First-principles data

Rb32HfTi7O32 (P1), (100) surface by r2SCAN meta-GGA => surface energy 0.4 J/m²
chalcopyrite GaLiTe₂ by G0W0 from r²SCAN, before the exciton => calculated band gap by G0W0, before the exciton 2.95 eV
ZrPa₂N₃ (P-3m1, #164) by r2SCAN meta-GGA => density 11.75 g/cm³, energy above competing phases 22 meV/atom, cohesive energy 7.29 eV/atom, states at Fermi level 0.43 per eV per atom
Ca4Fe14O25 (R32) by r²SCAN+U => shear modulus 67 GPa, Young's modulus 177 GPa
hexagonal Ga₂S₃ (P6₁, #169) by a fit to the RPA's screening (on r²SCAN's bands) => inverse range of the screening 1.24 Å⁻¹
WTaAlMgN₄ (010) (Pmn2₁, #31) by r2SCAN meta-GGA => surface energy 2.5 J/m²
Zr₇Ba₆CsO₂₁ (P2/m, #10) by r2SCAN meta-GGA (remark: the magnetic order is undecided) => net moment 0.0 μB per atom
Al₆Mg₉Na₈SiP₁₆ (P1, #1) by r2SCAN meta-GGA => energy of formation -0.8 eV per atom
ZrSc₄MgN₆ (C2/m, #12) by HSE06 hybrid DFT => calculated band gap 1.2 eV
W2Tc3 (P42/mnm), (100) surface by r2SCAN meta-GGA => surface energy 3.1 J/m²
Rh2Pd6ZnIn7 (Fd-3m) by r²SCAN+rVV10 => volume 17 Å³ per atom
Zn₄Pt₄La₃Ba₂K₃C₁₂ (P-3m1, #164) by r²SCAN+rVV10 => calculated band gap 0.0 eV
Mo₆Zn₃Rb₂O₁₆ (P-3m1, #164) by r2SCAN meta-GGA => mean surface energy of the equilibrium shape 0.60 J/m², share of the equilibrium shape on its main form of face 56 %, elongation of the equilibrium shape 1
TiHfSb (116) (I4/mmm, #139) by r2SCAN meta-GGA => surface energy 1.5 J/m²
PdRh₂Fe (P4/mmm, #123) by r2SCAN meta-GGA => calculated band gap 0.0 eV
WTaCuO₆ (P-42₁m, #113) by r²SCAN+U => energy of formation -2.3 eV per atom